## Ti2Ta2V6GaAl3C6 [P-6m2]
DFT (r2SCAN) results
G: 137 GPa
elastic modulus (E): 334 GPa